First-principles data

Nb4Au3 (#191) by r²SCAN => density 12.80 g/cm3, average nearest-neighbor distance ⟨dNN⟩ 2.663 Å, cell length a 5.315 Å, c 5.105 Å, ⟨dNN⟩ (Au site, 4-fold coordination) 2.657 Å
Zn2CdO3 (#71) by r²SCAN => density 6.442 g/cm3, cell length a 2.983 Å
Hf2VS3Se3 (#146) by r²SCAN+rVV10 => density 6.125 g/cm3, average nearest-neighbor distance ⟨dNN⟩ 2.489 Å, cell length a 6.212 Å, c 18.03 Å, ⟨dNN⟩ (V site, 6-fold coordination) 2.492 Å
yttrium indium oxide (#8) by r²SCAN => density 6.387 g/cm3, average nearest-neighbor distance ⟨dNN⟩ 2.180 Å, cell length a 13.97 Å, cell length b 3.403 Å, c 8.368 Å, angle β between the conventional lattice vectors a and c 99.21 °
CsRb2LaI6 (#146) by r²SCAN => density 3.530 g/cm3, average nearest-neighbor distance ⟨dNN⟩ 3.346 Å, cell length a 9.136 Å, c 23.51 Å, ⟨dNN⟩ (La site, 6-fold coordination) 3.193 Å
Sn2Zn3SSe4 (#160) by GGA-PBEsol => density 6.247 g/cm3, average nearest-neighbor distance ⟨dNN⟩ 2.681 Å, cell length a 3.877 Å, c 47.88 Å, ⟨dNN⟩ (Zn site, 6-fold coordination) 2.654 Å
niobium dioxide (#12) by r²SCAN => density 5.251 g/cm3, average nearest-neighbor distance ⟨dNN⟩ 1.961 Å, cell length a 11.95 Å, cell length b 4.079 Å, c 6.717 Å, angle β between the conventional lattice vectors a and c 105.3 ° [expt.: NbO2 (I41/a): density 5.9 g/cm³ (single crystal, 293 K)]
Ca2Si (Fm-3m), +1.5% uniaxial strain along [001] by r²SCAN => density 1.931 g/cm3, average nearest-neighbor distance ⟨dNN⟩ 3.115 Å, distance from calcium to the closest atom in its first coordination shell 3.115 Å, largest Ca–ligand distance in the first coordination shell 3.115 Å, mean lateral strain ε_lat -0.202 % [expt.: unstrained Ca2Si (Pnma): density 2.12 g/cm³ (X-ray density)]
PdAu (P-3m1) by r²SCAN => density 15.46 g/cm3, average nearest-neighbor distance ⟨dNN⟩ 2.805 Å, cell length a 2.824 Å, c 9.435 Å, ⟨dNN⟩ (Pd site, 12-fold coordination) 2.821 Å
GaAl3NAs3 (#160) by r²SCAN => density 4.075 g/cm3, average nearest-neighbor distance ⟨dNN⟩ 2.250 Å, cell length a 3.836 Å, c 37.36 Å, ⟨dNN⟩ (N site, 4-fold coordination) 2.174 Å
Ga3SbS3 (Cm) by r²SCAN => density 4.023 g/cm3, average nearest-neighbor distance ⟨dNN⟩ 2.306 Å, cell length a 13.39 Å, cell length b 3.903 Å, c 6.851 Å, angle β between the conventional lattice vectors a and c 99.92 °
CaAl2SnO6 (#146) by GGA-PBEsol => density 4.977 g/cm3, average nearest-neighbor distance ⟨dNN⟩ 1.936 Å, cell length a 5.166 Å, c 13.37 Å, ⟨dNN⟩ (Al site, 6-fold coordination) 1.937 Å
Cs2SrCdBr6 (Fm-3m) by HSE06 => density 4.077 g/cm3, average nearest-neighbor distance ⟨dNN⟩ 3.060 Å, cell length a 11.55 Å, ⟨dNN⟩ (Sr site, 6-fold coordination) 2.997 Å
Cs2MgI3Cl (Immm) by r²SCAN => density 3.995 g/cm3, average nearest-neighbor distance ⟨dNN⟩ 3.082 Å, cell length a 5.116 Å, cell length b 5.941 Å, c 19.32 Å, ⟨dNN⟩ (Mg site, 2-fold coordination) 2.558 Å
Y3TaS7 (#63) by r²SCAN => density 4.377 g/cm3, average nearest-neighbor distance ⟨dNN⟩ 2.545 Å, cell length a 8.868 Å, cell length b 12.64 Å, c 9.100 Å, average distance from the S site to its first coordination shell 2.615 Å
Cu6TaVS8 (P-4m2) by r²SCAN => density 4.495 g/cm3, average nearest-neighbor distance ⟨dNN⟩ 2.271 Å, cell length a 7.686 Å, c 5.438 Å, ⟨dNN⟩ (S site, 4-fold coordination) 2.306 Å